First-principles data

CrPd5Te (space group P4/mmm)
functional: r2SCAN
density of states within about 0.4 eV of the Fermi level: 0.703 states/eV per atom
largest spin moment on one atom: 3.711 μB

V6AlGa (space group P-4m2), -0.5% (001) biaxial strain
functional: r2SCAN
density of states within about 0.4 eV of the Fermi level: 1.181 states/eV per atom
spin polarisation near the Fermi level: -12.94 %
largest spin moment on one atom: 0.648 μB

Ti2Rh2Co2ZnAl (space group P-4m2), P-4m2 order with 100% unlike pairs
functional: LDA
density of states within about 0.4 eV of the Fermi level: 0.619 states/eV per atom

La6CuAuAl6Si4 (space group P-62m), +3% (0001) biaxial strain
functional: optPBE-vdW
density of states within about 0.4 eV of the Fermi level: 0.492 states/eV per atom

TiCo6Ge5 (space group Cmmm)
functional: r2SCAN
density of states within about 0.4 eV of the Fermi level: 0.318 states/eV per atom
spin polarisation near the Fermi level: 42.60 %
largest spin moment on one atom: 1.110 μB

ZrMn6GaSi5 (space group P-6m2)
functional: optPBE-vdW
density of states within about 0.4 eV of the Fermi level: 0.734 states/eV per atom
spin polarisation near the Fermi level: 27.94 %
largest spin moment on one atom: 1.765 μB

GeSi9C2 (space group P3m1), at the lattice parameters of SnSi9C2
functional: HSE06
density of states within about 0.4 eV of the Fermi level: 0.066 states/eV per atom

GePbC2 (space group P3m1)
functional: optB88-vdW
density of states within about 0.4 eV of the Fermi level: 0.125 states/eV per atom

TiMo3Se2Te6 (space group P3m1), -0.5% (0001) biaxial strain
functional: mBEEF
density of states within about 0.4 eV of the Fermi level: 0.263 states/eV per atom

HfNb2Pd15Si3 (space group Cmmm), +1.6% [010] uniaxial strain, lateral dimensions fixed
functional: BEEF-vdW
density of states within about 0.4 eV of the Fermi level: 0.662 states/eV per atom

Ir8Li3MgGe4 (space group I4/mmm)
functional: mBEEF
density of states within about 0.4 eV of the Fermi level: 0.228 states/eV per atom

BaSrCdLaTe4 (space group P2/m)
functional: HSEsol
remark: doubtful: the average over energy may be far from the value at the Fermi level itself, and can even change the other way
density of states within about 0.4 eV of the Fermi level: 0.399 states/eV per atom